DFT results

| formula | case | theory | remark | result |
|---|---|---|---|---|
| SiHCl3 adsorbed on the amorphous Al2O3 surface carrying 7.2 OH per square nanometre | molecular adsorption, coverage 0.90 nm⁻² | r2SCAN+rVV10 | one small patch, and a learned potential made the glass; the surface is metastable, as it has a lower form; at best metastable, as a reacted form is lower in r2SCAN+rVV10; a bond of the surface opens | shortest Si(adsorbate)-O(surface) bond length 1.85 Å; d_min(H···Cl) for O-H···Cl hydrogen bonds donated by the surface 2.17 Å; largest-magnitude change in Si-Cl bond length on adsorption (signed) 0.248 Å; largest-magnitude change in Si-H bond length on adsorption (signed) 0.007 Å |
| adsorbed SiF2 on alpha-cristobalite SiO2(101), 4.9 single SiOH/nm² | molecular adsorption, coverage 0.61 nm⁻² | r2SCAN+rVV10 | at best metastable, as a reacted form is lower in r2SCAN+rVV10 | shortest Si(adsorbate)-O(surface) bond length 2.08 Å; d_min(H···F) for O-H···F hydrogen bonds donated by the surface 1.80 Å; largest-magnitude change in Si-F bond length on adsorption (signed) 0.051 Å |